Formula, Symmetry, Theory, E_f [eV/atom]
Cd4BeTe5, I-4, r²SCAN+rVV10, -0.5
TaFeAs, Pnma, r2SCAN, -0.3
Ca5ScO6, C2/m, r2SCAN, -3.2
Zn2GeS4, I-42m, r2SCAN, -0.7
V2AlN, P63/mmc, r2SCAN, -0.9
MgZnPN3, Cc, r²SCAN+rVV10, -0.9
Pd6Ag3Te, P21/m, r2SCAN, -0.1
HfZrSeS5, Pm, rev-vdW-DF2, -1.3
AgCu2SbS4, I-42m, r2SCAN, -0.3
MnB4, Pnnm, r2SCAN, -0.2
WOs3, P63/mmc, r2SCAN, -0.1
Y4InSe3, I4/mmm, r2SCAN, -1.7
Th2C, Fd-3m, r2SCAN, -0.3
Sr3Ga2O6, I4/mmm, r²SCANh, -2.7
LaMg3Si8, P-4m2, r2SCAN, 0.0
Sm2V2O7, Fd-3m, r²SCAN+U, -3.1
Ca2La8Cr5Ti5O30, P-1, r²SCAN+U, -3.4
Li7V5O12, C2/m, r²SCAN+U, -2.5
MgP2, Pna21, r²SCAN+rVV10, -0.5
GaSbO4, Cmmm, r²SCAN+U, -1.9
Ba2CaP2, Cmc21, HSE06, -1.2
Ti3GeC, Cmcm, r2SCAN, -0.9
Li2Pd3Pt, C2/m, r2SCAN, -0.4
kesterite Cu2BeSnS4, -, r2SCAN, -0.6